DFT results

Q: What does r²SCAN-D4//ωB97X-D3(BJ) give for the polar dissociation of an isolated NbO2Cl molecule to NbOCl⁺ and O⁻ by electron impact (remark: not checked against measurements)?
A: The thermochemical threshold at 0 K is 13.23 eV.

Task: estimate the B2GP-PLYP-D3(BJ)//ωB97X-D3(BJ) result for the gas-phase dissociative electron attachment e⁻ + GeCl4(NHMe2) → GeCl3(NHMe2)⁻ (as loosely held pieces) + Cl (remark: not checked against measurements).
Answer: thermochemical threshold at 0 K -0.06 eV

Task: estimate the PBE0-D3(BJ)//ωB97X-D3(BJ) result for Cr–I bond scission on electron attachment to gas-phase CrI giving Cr⁻ and neutral I (remark: not checked against measurements; includes a large, rough spin-orbit shift).
Answer: thermochemical threshold at 0 K 2.28 eV

Q: What does r²SCAN-D4//ωB97X-D3(BJ) give for the gas-phase ion-pair formation e⁻ + HiPr-fmd → iPr-fmd⁺ (rearranged) + H⁻ + e⁻ (parent molecule: N,N'-diisopropylformamidine) (remark: not checked against measurements)?
A: The thermochemical threshold at 0 K is 8.99 eV.

Q: What does PBE0-D3(BJ)//ωB97X-D3(BJ) give for the HfH2⁻ + F dissociation channel of electron attachment to an isolated HfH2F molecule (remark: not checked against measurements; a structure keeps a stray imaginary mode)?
A: The thermochemical threshold at 0 K is 6.41 eV.

Task: estimate the B2GP-PLYP-D3(BJ)//ωB97X-D3(BJ) result for the MoBr(CO) + Br⁻ channel of DEA to gaseous MoBr2(CO) (remark: not checked against measurements).
Answer: thermochemical threshold at 0 K -0.20 eV

Task: estimate the CCSD(T)//ωB97X-D3(BJ) result for the gas-phase dissociative electron attachment e⁻ + AlCl(OH)2 → Al(OH)2⁻ + Cl (remark: not checked against measurements).
Answer: thermochemical threshold at 0 K 3.65 eV

Task: estimate the r²SCAN-D4//ωB97X-D3(BJ) result for the gas-phase dissociative ionization e⁻ + NbOBr3 → NbBr3⁺ + O + 2 e⁻ (remark: not checked against measurements).
Answer: thermochemical threshold at 0 K 15.26 eV